Computed values

With PET-OMAD-S (machine-learned potential), we obtain for barium tantalum arsenide (Ba2TaAs3) in Cmcm, #63 (remark: doubtful: it relaxed to a cell whose proportions differ from the given one's by over 8%) a bulk modulus B0 of 47 GPa.
With MACE-MPA-0 (machine-learned potential), we obtain for Pd2Ni5 intermetallic in R-3m, #166 a bulk modulus B0 of 195 GPa.
Calculations on PtCu5Zn6 in Immm with MACE-MPA-0 (machine-learned potential) yield a bulk modulus B0 of 119 GPa.
With PET-MAD-S 1.6 (machine-learned potential), we obtain for Ga2S5 in I4/m a bulk modulus B0 of 31 GPa.